Simulation summary

| formula | space group | theory | result |
|---|---|---|---|
| TmTa5B12 | Pmmm | r²SCAN | formation energy ΔE_cp relative to the most competing phases 54 meV per atom |
| KCa3GaAl2Ge3O14 | Cm | r2SCAN+rVV10 | formation energy ΔE_cp relative to the most competing phases 69 meV per atom |
| NaBa8Sb7O24 | I-4m2 | r2SCAN+rVV10 | formation energy ΔE_cp relative to the most competing phases 20 meV per atom |
| K2Mg3Te4 | Cm | r2SCAN+rVV10 | formation energy ΔE_cp relative to the most competing phases 21 meV per atom |
| Cu7Zn2Al | Cmmm | r²SCAN | formation energy ΔE_cp relative to the most competing phases 4 meV per atom; N(E_F) 0.27 per eV per atom |
| Sr4Sb2Te | I-42d | r2SCAN+rVV10 | formation energy ΔE_cp relative to the most competing phases -32 meV per atom |
| Na2Si2O5 | I41 | r²SCAN | formation energy ΔE_cp relative to the most competing phases 38 meV per atom |
| Ca3Ag4I10 | P-1 | r²SCAN | formation energy ΔE_cp relative to the most competing phases 26 meV per atom |
| Li2HfPt2Au | P4/mmm | r²SCAN | formation energy ΔE_cp relative to the most competing phases 9 meV per atom; N(E_F) 0.21 per eV per atom |
| CsHo2Te3 | P63/mmc | r²SCAN | formation energy ΔE_cp relative to the most competing phases 11 meV per atom; N(E_F) 0.27 per eV per atom |
| YSc2Zr2N5 | C2/m | r²SCAN | formation energy ΔE_cp relative to the most competing phases 37 meV per atom; N(E_F) 0.20 per eV per atom |
| Ni3PdPt2O9 | P-3 | r2SCAN+U | formation energy ΔE_cp relative to the most competing phases 5 meV per atom |